With r2SCAN+rVV10, we obtain for CsTlI2Br6 in P-1 a shortest Tl–Br bond length of 2.57 angstrom, a shortest I–Br bond length of 2.70 angstrom and a shortest Cs–Br bond length of 3.64 angstrom. With r²SCAN, we obtain for the 193Ir Mössbauer spectrum of Mg2Ir5SnB2 in P4/mbm a mean isomer shift δ with respect to metallic iridium of -0.67 mm/s. Calculations on Ir3Zn in I4/mmm with r²SCAN yield a Zn-site V_zz of 0.42 ×10²¹ V/m², an EFG asymmetry parameter η at the Zn site of 0.00, a Zn NQCC (absolute value) of 1.24 MHz and a max. NQR freq. (Zn) of 0.371 MHz. Calculations on TiIrO4 in Cmmm with r²SCAN yield a R at λ = 450 nm of 30 %, a R at λ = 550 nm of 29 %, a R at λ = 633 nm of 25 % and a R at λ = 650 nm of 24 %. With r²SCAN, we obtain for ScHf2Co in Cmcm a ⟨q_Bader⟩(Sc) of 1.33 e, a ⟨q_Bader⟩(Hf) of 0.51 e and a ⟨q_Bader⟩(Co) of -2.35 e. Calculations on CuInHfSeS2 in Cmcm with r²SCAN yield a valence-band separation E_v1 − E_v2 of 0.07 eV. Calculations on Fe3Co in Cmmm with r²SCAN yield an ω_p of 6.53 eV, a √⟨v_F²⟩ of 6.71 ×10⁵ m/s, a ρ_0 × λ of 9.72 ×10⁻¹⁶ Ω m², an ω_p,min of 6.48 eV, a largest principal plasma frequency of 6.61 eV and a ρ_0λ along the best axis of 8.89 ×10⁻¹⁶ Ω m². Calculations on CuHfTiS4 in Imma with r²SCAN yield an orbital-resolved DOS at E_F for Cu 3d (eV⁻¹ per Cu atom) of 0.062, an orbital-resolved DOS at E_F for Hf 5d (eV⁻¹ per Hf atom) of 0.31, an orbital-resolved DOS at E_F for Ti 3d (eV⁻¹ per Ti atom) of 1.50 and an orbital-resolved DOS at E_F for S 3p (eV⁻¹ per S atom) of 0.073. Calculations on La2AuGa in P4/mmm with r²SCAN yield a mean La Bader volume of 23.8 Å3, a mean Au Bader volume of 30.7 Å3 and a mean Ga Bader volume of 29.2 Å3. With r²SCAN, we obtain for La6CuIn3 in Pnnm a formation energy from the elements of -0.4 eV atom⁻¹. With r²SCAN, we obtain for Mn2TaGa in P4/mmm a ⟨q_Bader⟩(Mn) of -0.07 e, a ⟨q_Bader⟩(Ta) of 0.58 e and a ⟨q_Bader⟩(Ga) of -0.45 e. With r²SCAN, we obtain for Mn5Se8 in P-3m1 an ω_p of 2.18 eV, a √⟨v_F²⟩ of 3.51 ×10⁵ m/s, a ρ_0 × λ of 39.6 ×10⁻¹⁶ Ω m², an ω_p,min of 2.06 eV, a largest principal plasma frequency of 2.23 eV and a ρ_0λ along the best axis of 39.1 ×10⁻¹⁶ Ω m². With r2SCAN+rVV10, we obtain for CsKPtBi2 in Pmma a calculated minimum direct band gap of 0.17 eV and a calculated E_g^SOC of 0.30 eV. Calculations on ScCu in Cmcm with r²SCAN yield a Re ε_r at 633 nm wavelength of -9.0 and an imaginary permittivity ε″ at 633 nm of 11. With r²SCAN, we obtain for CsNa3Hg in P21/m an imaginary part of the interband dielectric function at 3 eV of 0.92 and an imaginary part of the interband dielectric function at 5 eV of 0.99. With r²SCAN, we obtain for Fe3RhO in Pm-3m an imaginary part of the interband dielectric function at 3 eV of 13 and an imaginary part of the interband dielectric function at 5 eV of 6.5.